Calculated properties

am-InGaZnO4, O atom (bonded to 3 In and 1 Ga; 3.91 Å from the defect) at an O vacancy (charge +2; the missing O was bonded to 2 In and 1 Ga; nearest metals Ga at 2.1 Å, In at 2.5 Å, In at 2.5 Å, Ga at 2.6 Å and Ga at 3.3 Å) | r2SCAN (remark: not checked against measurements; a learned potential made the glass; without the cell's charged background, about 0.2 eV higher per unit of positive charge; with the core hole its sign may differ) | initial-state O 1s core-level binding energy shift relative to the O average in the defect-free film: -0.07 eV | defect-induced initial-state shift in the O 1s binding energy of the same atom: -0.04 eV
a-In–Ga–Zn–O with cation ratio In:Ga:Zn = 3:1:2, O atom (neighbours Zn at 1.94 Å (which has 5 O), In at 2.00 Å (5 O), In at 2.08 Å (5 O); 3.76 Å from the defect) at interstitial H (charge -1; as H on metal; nearest metals In at 1.7 Å, Zn at 2.4 Å, Zn at 2.4 Å, Zn at 2.5 Å and In at 2.8 Å) | r2SCAN (remark: not checked against measurements; a learned potential made the glass; usually not the lowest form at this charge; without the cell's charged background, about 0.2 eV higher per unit of positive charge; with the core hole its sign may differ) | initial-state O 1s core-level binding energy shift relative to the O average in the defect-free film: -0.83 eV | defect-induced initial-state shift in the O 1s binding energy of the same atom: -0.67 eV